Simulation summary

DFT-HSE06 run on orthorhombic ordered TiSi0.5Ge1.5 (C222), neutral vacant germanium site (10-fold site), 36 atoms/cell finished: density of states within about 0.4 eV of the Fermi level = 0.355 states/eV per atom
DFT-PBEsol run on (11-20)-oriented rhombohedral PtAuAg2 surface (R-3m), 8.4 Å slab finished: work function = 4.64 eV
DFT-HSE06 run on (11-20)-oriented trigonal SrNiTeO6 surface (P312), 10.0 Å slab (remark: doubtful: the cells may be in different spin or electronic states, so their differences needn't come from the stated change) finished: surface energy = 1.36 J/m2
DFT-PBEsol run on HfZr2O (Pnna), neutral O vacancy, 32-atom cell finished: density of states within about 0.4 eV of the Fermi level = 0.638 states/eV per atom
r2SCAN+D3(BJ)-ATM run on scheelite-type yttrium orthovanadate, antimony atom occupying an yttrium lattice site, 1 in every 4 substituted finished: calculated widest gap near the Fermi level = 2.155 eV, calculated gap between filled and empty levels = 2.155 eV; vs lab value: undoped YVO4 (I41/amd): band gap = 3.5 eV (host of activated phosphor)
PET-OMat-S (machine-learned potential) run on tetragonal Y2ScAlN4 (I-4) finished: shear modulus (Hill average) = 42.52 GPa, Young's modulus (Hill average) = 115.1 GPa, elastic constant C11 = 170.7 GPa, elastic constant C12 = 116.4 GPa, elastic constant C13 = 112.9 GPa, elastic constant C33 = 153.2 GPa
HISS run on tetragonal Cd3SnSe4 (I-42m) finished: calculated band gap = 1.75 eV
DFT-PBEsol run on (11-20)-oriented rhombohedral Ti4Co3Pd surface (R-3m), 10.6 Å slab finished: work function = 4.11 eV
GW (G0W0 from PBEsol) run on tetragonal Mg2SnSiP4 (I-4) finished: calculated widest gap near the Fermi level = 2.021 eV, calculated gap between filled and empty levels = 2.021 eV
DFT (LDA) run on monoclinic Ni2AgSn4 (C2/m) finished: density of states within about 0.4 eV of the Fermi level = 0.383 states/eV per atom
DFT-HSE06 run on Cs2RbScF6, (110)-cut slab, thickness: approx. 13 Å, indexing: ordered cell, substitution: H for outermost F finished: calculated smallest direct gap = 4.026 eV
DFT-r2SCAN run on trigonal Mg3La3PdAu2 (P31m), yttrium atom occupying a lanthanum lattice site, 1 in every 9 substituted finished: substitution energy = -0.09 eV